DFT results

Ga₅Co₂ (space group P6₃/mmc) by r²SCAN → ε′(633 nm) 8.4, imaginary relative permittivity (2nk) at 633 nm 22
IrSr₃C₄ (space group C2/m) by r²SCAN → ε′(633 nm) 10, imaginary relative permittivity (2nk) at 633 nm 7.9
In₂PdSc (space group Cmcm) by r²SCAN → ε′(633 nm) -0.91, imaginary relative permittivity (2nk) at 633 nm 17
Au4Ga2Sn (space group Cmmm) by r²SCAN → ε′(633 nm) -23, imaginary relative permittivity (2nk) at 633 nm 18
MgZr2Ru5B2 (space group P4/mbm) by r²SCAN → ε′(633 nm) 4.6, imaginary relative permittivity (2nk) at 633 nm 18
VW8 (space group I4/mmm) by r²SCAN → ε′(633 nm) -0.36, imaginary relative permittivity (2nk) at 633 nm 27
Sn₂RuTh₆ (space group P-62m) by r²SCAN → ε′(633 nm) -12, imaginary relative permittivity (2nk) at 633 nm 22
Rh₃CaP₂ (space group C2/m) by r²SCAN → ε′(633 nm) 0.92, imaginary relative permittivity (2nk) at 633 nm 22
GaCu₃Zr₂ (space group Fmmm) by r²SCAN → ε′(633 nm) -5.2, imaginary relative permittivity (2nk) at 633 nm 21
Ir₃AcGe₂ (space group P6/mmm) by r²SCAN → ε′(633 nm) -2.0, imaginary relative permittivity (2nk) at 633 nm 15
Pd8Ga2Bi (space group C2/m) by r²SCAN → ε′(633 nm) -6.7, imaginary relative permittivity (2nk) at 633 nm 18
RhCa₂B (space group R3m) by r2SCAN+rVV10 → ε′(633 nm) -2.2, imaginary relative permittivity (2nk) at 633 nm 13
Zn₂Pd₇Ca₃ (space group R-3m) by r²SCAN → ε′(633 nm) -8.1, imaginary relative permittivity (2nk) at 633 nm 18
Ir₃HfSc₂Ge₃ (space group Amm2) by r²SCAN → ε′(633 nm) 6.5, imaginary relative permittivity (2nk) at 633 nm 19
Ti2WAl (space group Fm-3m) by r²SCAN → ε′(633 nm) 0.85, imaginary relative permittivity (2nk) at 633 nm 26
AlPd₁₂Sc₃ (space group P4/mmm) by r²SCAN → ε′(633 nm) 17, imaginary relative permittivity (2nk) at 633 nm 26